Calculated properties

[r²SCAN+rVV10] a-Si:H with C_H = 10 at.% (simulation cell: H12Si108), reaction Si-Si + H2 → Si-H + H-Si of one molecule with one Si-Si bond, at one 2.43 Å bond picked for a low product, with the attacked Si bonded to 4 Si, and the leaving Si to 4 Si at angles of 62°, 91° and 119° to the bond, in the product (remark: a learned potential made the glass): d(Si_attacked–Si_leaving) = 3.37 Å, d(Si–H) between the attacked atom and the attacking atom from the molecule = 1.50 Å, distance between the molecule's attacking and transferred hydrogen atoms = 5.00 Å, internuclear distance r from the migrating H to the leaving-group Si = 1.50 Å